DFT results

Formula  Case  Functional  Remark  Minimum energy thermochemically required for the reaction at 0 K [eV]
the gas-phase dissociative ionization e⁻ + nOctSH → CH2CH2CH2CH2CH2CH2SH⁺ (rearranged) + C2H5 + 2 e⁻  parent molecule: 1-octanethiol  B2GP-PLYP-D3(BJ)//ωB97X-D3(BJ)  not checked against measurements  8.98
gas-phase dissociative electron attachment e⁻ + OSiMe3 → SiMe3 + O⁻  parent molecule: trimethylsiloxyl radical  PBE0-D3(BJ)//ωB97X-D3(BJ)  not checked against measurements  3.47
the gas-phase dissociative ionization e⁻ + CBr3 → CBr2⁺ + Br + 2 e⁻  -  PBE0-D3(BJ)//ωB97X-D3(BJ)  not checked against measurements  11.15
the gas-phase dissociative ionization e⁻ + HfCl(NH2) → HfCl + NH2⁺ + 2 e⁻  -  B2GP-PLYP-D3(BJ)//ωB97X-D3(BJ)  not checked against measurements; the spin-orbit correction may lower a closed shell slightly too much; spin-contaminated  15.68
the gas-phase dissociative electron attachment e⁻ + P(NCO)3 → P(NCO)2 + NCO⁻  -  ωB97M-V//ωB97X-D3(BJ)  not checked against measurements  0.17
electron-impact fragmentation of InF3(CO) gas into the cation InF2(CO)⁺ and the atomic anion F⁻  -  ωB97M-V//ωB97X-D3(BJ)  not checked against measurements  9.50
gas-phase DEA reaction MoBr2 + e⁻ → MoBr⁻ + Br  -  B2GP-PLYP-D3(BJ)//ωB97X-D3(BJ)  not checked against measurements  2.16
gas-phase OH⁺ formation via e⁻ + PtO(OH)2 → PtO(OH) + OH⁺ + 2e⁻  -  PBE0-D3(BJ)//ωB97X-D3(BJ)  not checked against measurements  15.16
electron-impact fragmentation of Si(GeH3)F3 gas into the anion SiF3⁻ and the cation GeH3⁺  -  PBE0-D3(BJ)//ωB97X-D3(BJ)  not checked against measurements  9.03
the gas-phase dissociative ionization e⁻ + AsBr → As + Br⁺ + 2 e⁻  -  PBE0-D3(BJ)//ωB97X-D3(BJ)  not checked against measurements  14.49
gas-phase OH⁺ formation via e⁻ + IrO(OH) → IrO + OH⁺ + 2e⁻  -  ωB97M-V//ωB97X-D3(BJ)  not checked against measurements; unsure, as CCSD(T) disagrees; a ground state's spin is unsure  17.35
gas-phase H2O⁺ formation via e⁻ + NiCl2(OH2) → NiCl2 + H2O⁺ + 2e⁻  -  r2SCAN-D4//ωB97X-D3(BJ)  not checked against measurements  13.09
gas-phase DEA reaction SnCl2I2 + e⁻ → SnClI2⁻ + Cl  -  PBE0-D3(BJ)//ωB97X-D3(BJ)  not checked against measurements  -0.49
gas-phase DEA reaction GeOCl2 + e⁻ → GeOCl⁻ + Cl  -  r2SCAN-D4//ωB97X-D3(BJ)  not checked against measurements  -0.05
gas-phase dissociative electron attachment e⁻ + HfCp(NMe2) → Hf(NMe2) + Cp⁻  -  B2GP-PLYP-D3(BJ)//ωB97X-D3(BJ)  not checked against measurements  2.42
gas-phase dissociative electron attachment e⁻ + ReO(NMe2) → Re(NMe2) + O⁻  -  PBE0-D3(BJ)//ωB97X-D3(BJ)  not checked against measurements  5.52
gas-phase dissociative electron attachment e⁻ + RuMe4 → RuMe3 + CH3⁻  -  PBE0-D3(BJ)//ωB97X-D3(BJ)  not checked against measurements  2.66
the gas-phase ion-pair formation e⁻ + Si(nPr)Cl → SiCl⁻ + nPr⁺ (rearranged) + e⁻  -  r2SCAN-D4//ωB97X-D3(BJ)  not checked against measurements  8.58
gas-phase DEA reaction MoHCl3 + e⁻ → MoCl3⁻ + H  -  CCSD(T)//ωB97X-D3(BJ)  not checked against measurements  -0.08
gas-phase reaction e + W(C6H6) → C6H6⁺ + W + 2e  -  B2GP-PLYP-D3(BJ)//ωB97X-D3(BJ)  not checked against measurements; a ground state's spin is unsure  11.62
electron-impact fragmentation of Mo(CO)3(PH3) gas into the anion Mo(CO)2(PH3)⁻ and the cation CO⁺  -  B2GP-PLYP-D3(BJ)//ωB97X-D3(BJ)  not checked against measurements  15.00
gas-phase dissociative electron attachment e⁻ + Ru(acac)(CO)2 → Ru(CO)2⁻ + acac  acac: acetylacetonato  ωB97M-V//ωB97X-D3(BJ)  not checked against measurements  3.22
the gas-phase dissociative electron attachment e⁻ + HfCp2H2 → HfCp2H + H⁻  -  PBE0-D3(BJ)//ωB97X-D3(BJ)  not checked against measurements  2.42
gas-phase ion-pair formation e⁻ + ScHEt2 → ScEt2⁺ (rearranged) + H⁻ + e⁻  -  PBE0-D3(BJ)//ωB97X-D3(BJ)  not checked against measurements  7.76
gas-phase DEA reaction OsO3F2 + e⁻ → OsO3F⁻ + F  -  B2GP-PLYP-D3(BJ)//ωB97X-D3(BJ)  not checked against measurements  0.22
the gas-phase dissociative ionization e⁻ + RuCpH → RuH + Cp⁺ + 2 e⁻  -  CCSD(T)//ωB97X-D3(BJ)  not checked against measurements; some of this molecule's thresholds have a large triples correction  12.47
the gas-phase dissociative electron attachment e⁻ + ZnMe(NHtBu) → Zn(NHtBu) + CH3⁻  -  PBE0-D3(BJ)//ωB97X-D3(BJ)  not checked against measurements  3.22
gas-phase dissociative ionization e⁻ + Ta(NtBu)H2 → TaH2 + NtBu⁺ (rearranged) + 2 e⁻  -  r2SCAN-D4//ωB97X-D3(BJ)  not checked against measurements; a ground state's spin is unsure  12.18
gas-phase dissociative electron attachment e⁻ + SbCl2(OEt) → SbCl2 + OEt⁻  -  r2SCAN-D4//ωB97X-D3(BJ)  not checked against measurements  1.42
the gas-phase dissociative ionization e⁻ + RhOF2 → RhOF + F⁺ + 2 e⁻  -  PBE0-D3(BJ)//ωB97X-D3(BJ)  not checked against measurements  20.74
gas-phase negative ion formation via e⁻ + BH(PH3) → B(PH3) + H⁻  -  PBE0-D3(BJ)//ωB97X-D3(BJ)  not checked against measurements; a ground state's spin is unsure  3.45
gas-phase dissociative ionization e⁻ + Zr(NMe2)(OH)3 → Zr(NMe2)(OH)2⁺ + OH + 2 e⁻  -  r2SCAN-D4//ωB97X-D3(BJ)  not checked against measurements  11.06